crystal & symmetry & system & method & remark & result \\
\hline
SiCl4(a) → SiCl3(a) + Cl(a) on the Rh(211) facet & - & - & RPBE//rev-vdW-DF2 & the saddle is mainly another motion than the bond's breaking; further bonds break past the saddle; the reactant is unbound in this method, so this means little & energy barrier for the surface reaction from the adsorbed initial state 0.18 eV \\
α-cristobalite SiO2(101) surface with 4.9 single silanol groups per nm² & - & band of the rock of SiH2 bonded to two O (mixed with the bend of OH bonded to Si; one mode per cell) at the reacting site after the step O-SiH3* + H2O → O-SiH2(OH)* + H2 (earlier: SiH3(NiPr2) binds at O-H and loses NiPr2 as HNiPr2), 1.6 nm² surface cell & rev-vdW-DF2 & such values missed their lab check in r2SCAN+rVV10; the product may have lower forms & harmonic frequency 637 cm-1 \\
ZrN & Fm-3m & free-standing 0.62 nm diameter [111] nanowire, 20 atoms per repeat, as Zr10N10, 300 K, current along the wire & DFT (r2SCAN) & not checked against measurements; magnetic here, unlike the bulk, perhaps spuriously & ballistic conductance at -0.2 eV relative to the Fermi level 0.931 G₀; ballistic conductance at -0.1 eV relative to the Fermi level 0.554 G₀; ballistic conductance at +0.1 eV relative to the Fermi level 0.570 G₀; ballistic conductance at +0.2 eV relative to the Fermi level 1.40 G₀ \\
one molecule of Cl2 on a suspended single-layer h-BN nanosheet with a V6 pore (one hexagon removed) whose 6 edge atoms are each decorated with one H & - & - & r2SCAN+rVV10 & r2SCAN+rVV10 missed its lab check on the few such cases measured; the molecule can also react with the sheet & physical adsorption energy (negative = energetically favorable) -0.310 eV \\
bare monoclinic-phase HfO2 (-111) substrate & - & surface Hf atom (bonded to 6 O, and to O of the adsorbate; 1.3 Å below the adsorbate-free surface's top heavy atom; one of 2 alike) beside intact adsorbed hexafluoroacetylacetone (enol), surface coverage 0.76 nm⁻² & r2SCAN on r2SCAN+rVV10 geometries & at best metastable, as a reacted form is lower & Bader atomic charge q(Hf) in the electronic ground state 2.66 e; Q_Bader of Hf (final state, incl. core-hole charge) 2.81 e; CLS_max − CLS_min for Hf 4f7/2 over like atoms (initial state) 0.32 eV \\
single Al impurity atom in glassy SiOₓ with x = 1.5 & - & charge state 0, ground-state site in each structural model, averaged over models & DFT (r2SCAN) & the glass is a bond-switching model & N↑ − N↓ 1 μ_B \\
Li3Au & Fm-3m & r2SCAN structure & PBEsol + Boltzmann transport with a constant mean free path & not checked against measurements; the lattice has imaginary phonons at 295 K in one or more functionals & Δρ⊥/ρ0 (orbital, averaged over three axes, Bλ = 100 T·nm) 0.72 %; Δρ⊥/ρ0 (orbital, averaged over three axes, Bλ = 1000 T·nm) 20 %; ordinary (orbital) longitudinal magnetoresistance averaged over three axes at a field–mean-free-path product of 100 T nm 0.19 %; ordinary (orbital) longitudinal magnetoresistance averaged over three axes at a field–mean-free-path product of 1000 T nm 9.1 % \\
a-InGaZnO4 cooled at a rate of 270 × 10¹² K/s & - & Ga atom (bonded to 5 O at 1.86 to 2.11 Å), defect-free quenched configuration #5 & DFT (r2SCAN) & such values missed their lab check; a learned potential made the glass & quadrupole interaction constant C_Q of the ⁷¹Ga nucleus 24.6 MHz; EFG asymmetry parameter η 0.83 \\
Rh(CH2CHCH2)2(CH2CHCH)* → Rh(CH2CHCH2)2* + CH2CHCH* on Al/Rh-terminated RhAl(110) & - & - & harmonic transition-state theory on r2SCAN+rVV10//rev-vdW-DF2 & the same calculation in rev-vdW-DF2 missed its lab check on barriers & lg(k_fwd/s⁻¹) at 200 °C 10.5; lg(k_fwd/s⁻¹) at 300 °C 11.2; lg(k_fwd/s⁻¹) at 400 °C 11.6; log10 of the reverse reaction rate per site in s⁻¹ at unit coverages and 300 °C 6.9 \\
initially uncovered monoclinic-phase ZrO2 (-111) facet following adsorption of 5.3 HF per square nanometre & - & reaction HF(g) → HF(surface, split or whole), 1.33 nm² supercell & r2SCAN+rVV10 & not checked against measurements; a rebuilt layer, which a real surface needn't reach & mean energy of reaction for building up this coverage from zero -1.90 eV; ΔEr averaged over the coverage interval starting at 3.0 nm⁻² and ending at this coverage -1.75 eV \\
a-InGaZnO (In:Ga:Zn = 1:3:6) & - & Zn atom (with a share of the trapped electrons; neighbours O at 1.99, 2.13 and 2.22 Å; nearest metal Zn at 2.51 Å; 2.69 Å from the defect) at interstitial H (charge -1; as a hydroxyl; nearest metals Zn at 2.5 Å, Zn at 2.6 Å, Zn at 2.7 Å, Ga at 2.8 Å and Ga at 2.8 Å) & HSE06 ΔSCF on r2SCAN geometries & not checked against measurements; a learned potential made the glass; metals trap two of the electrons, and in HSE06 such forms are almost never as stable as charge +1; without the cell's charged background, about 0.2 eV higher per unit of positive charge & Zn 2p core-level binding energy shift relative to the Zn average in the defect-free film 0.41 eV \\
Ca and Hf co-doped wurtzite Al0.75Sc0.25N (4.17% and 4.17% of cation sites, respectively) & - & no applied stress, one SQS realization with cell contents Al32Sc12Hf2Ca2N48 & DFT (PBEsol) & - & c-axis longitudinal acoustic velocity with piezoelectric stiffening 8.22 km/s \\
hafnium adlayer on HfN(100) with mixed Hf/N termination & - & supercell area of 1.03 nm² & rev-vdW-DF2 & not checked against measurements; the program warned about an electronic state & E_f per adsorbate at 1.0 nm⁻² (average, referenced to bulk Hf) 2.29 eV; E_f per adsorbate at 9.7 nm⁻² (average, referenced to bulk Hf) 0.05 eV; E_f per adsorbate at 12.7 nm⁻² (average, referenced to bulk Hf) 0.25 eV \\
vacancy-compensated Y-doped Pca2₁ Hf0.5Zr0.5O2, Y on 6.25% of cation sites and vacancies on 1.56% of O sites & - & biaxially strained (0%) (111) film, single Hf15Zr15Y2O63 SQS, coherent polarization reversal through the tetragonal structure & DFT (PBEsol) & the same calculation in r2SCAN+rVV10 missed its lab check; real films switch at far lower fields & intrinsic Ec from the steepest slope of the path (forward) 10.2 MV/cm; Ec (intrinsic, max. path slope, backward) 8.6 MV/cm \\
gaseous BCl2(AsH3) & - & name: (arsine)dichloroboron & binary-encounter-Bethe (BEB) theory on Hartree-Fock orbitals with an ωB97M-V threshold & not checked against measurements & total electron-impact ionization cross section at 8 eV 0.364 Å²; total electron-impact ionization cross section at 10 eV 0.791 Å²; total electron-impact ionization cross section at 12 eV 1.19 Å²; total electron-impact ionization cross section at 15 eV 2.66 Å²; total electron-impact ionization cross section at 20 eV 5.89 Å²; total electron-impact ionization cross section at 30 eV 10.1 Å² \\
Zr adatom on a free-standing 1H-TaS2 monolayer containing a single top-layer S vacancy & - & at the transition state for crossing the sheet & rev-vdW-DF2 & - & energy penalty for distorting the sheet 4.19 eV \\
a-Si3N4 with 4.3 NH2/nm² and 4.3 NH/nm² & - & tetrakis(dimethylamido)molybdenum adsorbed on a full inhibitor layer of acetic acid (bound by AcOH + NH2* → C2H3O2* + NH3; 4.3 per nm²), less one molecule per cell,, supercell area 1.16 nm², p_gas = 10 Pa & transition-state theory on r2SCAN+rVV10 & not checked against measurements; one patch of a glass that a learned potential made; the slab has a lower form; with estimated vibrations & log10(equilibrium coverage) of the molecularly adsorbed species at 250 °C, as a fraction of sites and with reactions neglected -7.8 \\
gas-phase ion-pair formation e⁻ + HNEtMe → CH3NHCHCH3⁺ + H⁻ + e⁻ & - & parent molecule: ethylmethylamine & CCSD(T)//ωB97X-D3(BJ) & not checked against measurements & 0 K thermochemical threshold energy 8.45 eV \\
SnO2:Br (P42/mnm, 3.12% of the O sublattice, [Br] = 1.7×10²¹ cm⁻³) & - & periodic array of neutral dopants, at the undoped r2SCAN lattice, site symmetry m & DFT (r2SCAN) & not checked against measurements; another form is close in energy, and other methods may prefer it & average Br nearest-neighbor distance 2.467 angstrom; smallest first-neighbour distance around bromine 2.429 angstrom; longest Br nearest-neighbor bond length 2.486 angstrom; Br off-center displacement 0.42 angstrom; mean NN distance dNN of the replaced atom (undoped host) 2.064 angstrom; mean linear eigenstrain of the cell 1.266 % \\
Si(100)-(2×1):H with one H bonded to each Si of every dimer & - & band of the bend of CH bonded to two C and Hf (mixed with the C-C stretch of CH bonded to two C and Hf; the highest in wavenumber of 6 such; 2 modes per cell) at the reacting site after the step Si-H* + HfCp(NMe2)3 → Si-Hf(C5H5)(NMe2)2* + HNMe2, 1.2 nm² surface cell & r2SCAN+rVV10 & not checked against measurements; this method's intensities are noisy on Si and Ge, and weak ones by twofold or more; the product may have lower forms & IR band intensity per simulation cell (electric field along the surface normal) 3.8 km/mol \\
MoS2 & - & Mo primary knock-on atom (PKA), 2H polytype, bonded to 6 S, 150-atom cell at 0 K, at r2SCAN+rVV10's lattice, kicked about 3° off the line of one of its bonds, towards that neighbour, 3° from pointing at a bonded neighbour, 130° from the c axis, on a line that passes 0.1 Å from the S atom 2.4 Å ahead & r2SCAN molecular dynamics & not checked against measurements; an atom ends near the limit at which its site counts as vacant & TDE for Frenkel pair production (PKA or any other atom) 16.4 eV \\
cubic diamond (C) & - & substitutional Mo dopant (MoC), each chemical potential set to the energy per atom of the pure element & r2SCAN with HSE06 band edges & not converged with the cell's size; not checked against measurements & formation energy with the Fermi level at midgap 12.15 eV; most stable charge state with the Fermi level at midgap 0.00 e \\
hexagonal wurtzite GaN & - & stress-free, uniform polarization reversal through the layered hexagonal structure & DFT (PBEsol) & not checked against measurements & polarization switching barrier 468.1 meV per formula unit \\
a-InGaZnO (In:Ga:Zn = 1:1:2) & - & H on metal at an O vacancy holding one H (charge +1) & HSE06 on r2SCAN geometries & such values missed their lab check, which had only other elements; a learned potential made the glass; some sites include a lasting rearrangement of the glass & average absolute value of C_Q(²H) across 17 sites 0.055 MHz; lowest absolute value of C_Q(²H) across 17 sites 0.034 MHz; largest ²H NMR quadrupolar coupling magnitude C_Q in a set of 17 sites 0.085 MHz; site-to-site variation in the absolute ²H quadrupole coupling constant C_Q (1σ, 17 sites) 0.015 MHz \\